PBEsol+DMFT gives a neutral oxygen self-interstitial (O_i) in Ba2TiRuO6 (I4/mmm) (30-site supercell) a largest persistent d-electron local moment in the paramagnet of 1.660 μB and a largest unscreened (instantaneous) d-shell local moment of 2.041 μB.
AM05 predicts that a neutral vacancy on the arsenic sublattice (V_As) in HfTiAsP (P63mc) (32-atom supercell, referenced to the pure elements) (remark: doubtful: it includes the strain energy of another functional's geometry) has a ΔE_f of 3.65 eV.
mBEEF predicts that TiTaMo2(110) (P4mm) (thickness t = 4.4 Å) has an electron work function of 4.47 eV.
HSE06 gives WCo3(100) (Pmmn) (thickness t = 4.0 Å) (remark: doubtful: it includes the strain energy of another functional's geometry) a surface energy of 2.28 J/m^2.
r2SCAN+D3(BJ) predicts that ScPo (P63/mmc) (remark: doubtful) has a ⟨v_F⟩ of 2.911 10⁵ m/s.
PBEsol predicts that a (10-10) slab of YCuPb (~8 Å thick) has an electron work function of 4.45 eV.
r2SCAN+SOC gives a calcium dopant on a magnesium site (Ca_Mg) in Mg3Ir2CuIn3 (P-62m) (1 in every 9 substituted) a DOS near E_F (about ±0.4 eV) of 0.411 states/eV per atom.
PET-OMat-S (machine-learned potential) predicts that Y3Ge2 (P4/mbm) has a ΔH_f of -0.80 eV atom⁻¹.
r2SCAN+rVV10 predicts that Rh6NiPt (Cmmm) has a DOS near E_F (about ±0.4 eV) of 1.299 states/eV per atom, a spin polarisation near the Fermi level of -3.95 % and a maximum local spin moment of 0.988 μB.
r2SCAN predicts that the (010) surface of Cd3SeTe2 (Cc) (13.5 Å film) has a VBM depth below vacuum of 5.62 eV.
LDA gives CaAlSi(110) (I41md) (thickness t = 13.4 Å) (remark: doubtful: it includes the strain energy of another functional's geometry) a surface energy of 1.04 J/m^2.
LDA gives MgCd4Se5(100) (I-4) (thickness t = 4.8 Å) a VBM depth below vacuum of 5.95 eV.
PBEsol predicts that Co2PtPd (P4/mmm) has a DOS near E_F (about ±0.2 eV) of 1.157 states/eV per atom, a spin polarisation near the Fermi level of -70.20 %, a G_VRH of 115.1 GPa, an E_VRH of 296.3 GPa, an elastic tensor component C11 of 439.8 GPa and an elastic tensor component C12 of 102.4 GPa.
HSE06 gives Mg5In(10-10) (R32) (thickness t = 6.3 Å) a calculated band-gap energy of 0.00 eV.
r2SCAN predicts that Ti5Co6Cu(001) (Immm) (thickness t = 12.1 Å) has a surface energy of 2.32 J/m^2.
HSE06 predicts that Ti3MoN2(100) (C2/m) (thickness t = 4.2 Å) has a calculated band-gap energy of 0.00 eV.
HSE06 gives a carbon dopant on a nitrogen site (C_N) (site 1 of 3) in InGa5N3As3 (P3m1) (1 in every 12 substituted) a calculated highest occupied to lowest unoccupied eigenvalue gap of 0.000 eV.
PET-OMat-S (machine-learned potential) predicts that a neutral Ar interstitial in Tl2ZrSe3 (P21/m) (24-atom cell, from the pure elements) has a ΔE_f of 2.10 eV.
Tersoff (force field) gives ZnO(11-20) (R3m) (thickness t = 4.8 Å) a surface energy of 0.65 J/m^2.
MACE-MPA-0 (machine-learned potential) gives HfAgAu7 (Fmm2) a G_VRH of 22.65 GPa, an E_VRH of 63.96 GPa, a largest normal-mode wavenumber at the simulation cell's Brillouin-zone center of 130.6 cm^-1, a Hill-averaged Poisson ratio of 0.412, an isotropic aggregate V_P of 2.996 km s⁻¹ and a polycrystalline shear wave velocity of 1.161 km s⁻¹.
r2SCAN gives Cr substituting for Ga in Ga2Se2Te (I41md) (1 in 16) (remark: doubtful) a calculated maximum bandgap in the neighbourhood of the Fermi energy of 0.791 eV.
BEEF-vdW gives a neutral vacancy on the tellurium sublattice (V_Te) (8-fold site) in Sc7As2Te2 (Imm2) (33-site supercell) (remark: doubtful: the average over energy may be far from the value at the Fermi level itself, and can even change the other way) a DOS near E_F (about ±0.4 eV) of 1.071 states/eV per atom.
LDA predicts that Ca2Zn3Ga4Al (P-4m2) has a DOS near E_F (about ±0.4 eV) of 0.294 states/eV per atom.
HISS predicts that Mg2CdZnTe4 (R3m) has a calculated minimum vertical band gap of 2.422 eV.